crystal	space group	experiment	method	remark	heat of formation [eV atom⁻¹]
InGa₄As₃Bi₂	R3m, no. 160	-	r²SCAN	-	-0.21
Zn2LaSi2	P4/mmm	-	r²SCAN	-	-0.42
CdAuBaGe₂	I-4m2, no. 119	-	GGA-PBEsol	-	-0.48
NiB2SiO6	R-3	-	HSE	doubtful: it includes the strain energy of another functional's geometry	-2.40
Au₇Ru	I4/mmm, no. 139	-	HSE	-	0.18
KIn3I4	Cmmm	-	GGA-PBEsol	-	-0.80
In₆N₄PAs	P3m1, no. 156	-	N12	-	0.23
PtPd₂CoGe₈	C2, no. 5	-	MS-B86bl	doubtful: it includes the strain energy of another functional's geometry	-0.29
Mo3S4Te2	P-3m1	-	PET-MAD-S 1.6 (machine-learned potential)	doubtful: it includes the strain energy of another functional's geometry	-0.50
Co₉Zr₂Hf	R-3m, no. 166	-	MACE-MPA-0 (machine-learned potential)	-	-0.26
WNb₂TaTe₈	Imm2, no. 44	-	PET-OMAD-S (machine-learned potential)	doubtful: it includes the strain energy of another functional's geometry	-0.33
PdMn₅	Pmmm, no. 47	-	GGA-PBEsol	-	0.09
B2 HfIr	Pm-3m	HfIr (phase not stated): formation enthalpy -196.1 kJ/mol (crystal structure not reported)	GGA-PBEsol	-	-0.85
ScV2Ga4	I4/mmm	-	MACE-MPA-0 (machine-learned potential)	-	-0.41
Hf3VO8	P-4m2	-	SCAN	doubtful: it includes the strain energy of another functional's geometry	-3.48
SnRu₃Cr₂	P4/mmm, no. 123	-	WC	doubtful	0.15
Al₇Ti₂Pt₅	Cmmm, no. 65	-	BEEF-vdW	-	-0.81
CoAg₆	R-3, no. 148	-	r²SCAN	-	0.15
Al₂Y₃Mg	P4/mmm, no. 123	-	vdW-DF2	-	-0.34
RuCo5Cu2	P-6m2	-	r²SCAN	doubtful: it includes the strain energy of another functional's geometry	0.14
MnInCu₂Se₄	I-42m, no. 121	-	MS-PBEl	doubtful: it includes the strain energy of another functional's geometry	-0.37
PbInYCl₆	P312, no. 149	-	GGA-PBEsol	-	-1.61
AlGa₂MgCa	I-4m2, no. 119	-	MACE-MPA-0 (machine-learned potential)	-	-0.35
Eu3Fe2O5	C2/m	-	PBE+U	-	-2.44